According to MACE-MPA-0 (machine-learned potential), the (100) surface of HfVO4 (P-421m) (9.3 Å film) has a γ_surf of 0.74 J/m².
According to DFT (PBEsol), the (010) surface plane of TiNbGe₂ (Cmmm) (7.0-Å-thick slab) has a mean nearest-neighbour distance of 2.608 Å, a distance between the top and bottom atomic planes of the slab of 4.736 Å and a shortest interatomic distance d_min of 2.593 Å.
According to PET-OMat-S (machine-learned potential), the (100) surface of YNi2B2C (I4/mmm) (3.5 Å film) has a γ_surf of 1.99 J/m².
According to DFT (PBEsol), GaY₂N₃ (P3m1) has a lattice constant a of 3.536 Å and a c-axis lattice parameter of 8.710 Å.
At the DFT (PBE) level, the (110) surface plane of zinc-blende InN (14.3-Å-thick slab) shows a CBM depth below vacuum of 4.88 eV. When InN (P63mc) is measured, the electron affinity is 5.8 eV.
At the DFT (PBEsol) level, a slab cut parallel to the (110) plane of PdIn (about 14 Å thick, with aluminum in place of the outermost indium) shows a density of states N(E) averaged over approximately E_F ± 0.2 eV of 0.386 states/eV per atom.
At the optB88-vdW level, a 2D form of InSe (R3m) (1-layer slab) shows a ΔH_f of -0.46 eV atom⁻¹.
At the PBE0@PBE level, a sheet of In3Ga3Se5Te (Cm) (2 layers) (remark: doubtful) shows a VBM depth below vacuum of 5.97 eV.
According to DFT (r2SCAN), CsK₃F₄ (Pm3̄m) has an average volume per atom of 21.5 Å^3/atom.
According to DFT (PBEsol), substitutional lead on the aluminum site in LaYAl₂O₆ (R32) (sublattice concentration 1/8) has a net spin magnetic moment per cell of 0.999 Bohr magnetons and a maximum atom-resolved spin moment of 0.266 Bohr magnetons.
At the DFT (PBE) level, the (11-20) surface of Ge3Si (P3m1) (8.0 Å film, hydrogen-capped) shows a distance between the slab's top and bottom atomic planes, not counting H of 6.007 Å and a shortest distance between non-H atoms of 2.413 Å.
At the DFT (LDA) level, Ni₆CuAg₂In₃ (P6̄m2) (remark: doubtful: it includes the strain energy of another functional's geometry) shows a ΔE_mix vs. P6̄m2 Ni₂AgIn and P6̄m2 Ni₂CuIn of -3.184 meV per atom.
At the SevenNet-l3i5 (machine-learned potential) level, neutral interstitial oxygen in Y₂TaNbO₈ (C2) (24-atom host supercell, chemical potentials taken from the elemental phases) shows a ΔE_f of 1.96 eV.
According to PET-OMat-S+D3(BJ) (machine-learned potential), BiInSe₃ (P2₁/m) has a ΔH_f of -0.45 eV atom⁻¹.
At the DFT (PBE) level, a 2D form of PtSe₂ shows a CBM depth below vacuum of 4.28 eV.
According to SCAN, the (112̄0) surface plane of CdZnNBr (R3m) (5.2-Å-thick slab) (remark: doubtful: it includes the strain energy of another functional's geometry) has a γ_surf of 0.32 J/m².
At the DFT (PBE) level, Zr₂Al (I4/mcm) shows an average volume per atom of 21.0 Å^3/atom.
According to r2SCAN+rVV10, a 2D form of VOCl (Pmmn) (1-layer slab) has a maximum atom-resolved spin moment of 1.512 Bohr magnetons.
According to MS2, the (010) surface plane of GeSiO₄ (P2₁2₁2) (4.7-Å-thick slab) has a CBM depth below vacuum of 3.87 eV.
At the GLLB-SC level, AgTaO₃ (R3̄c) shows a calculated E_g^dir of 4.200 eV.
According to DFT (PBEsol), Be₂Zn₄S₃Se₃ (Cm) has an average bond length from S to its 4 closest atoms of 2.250 Å.
According to hybrid DFT (HSE06), the (010) surface plane of TiSnO₄ (Cmmm) (10.1-Å-thick slab) has a calculated band gap E_g of 3.03 eV.
At the hybrid DFT (HSE06) level, a 2D form of Hf₃GeSe₆S₂ shows a workfunction of 6.38 eV.
According to PBE+D3, CaSiO₃ (R3̄c) has a calculated band gap E_g of 3.70 eV.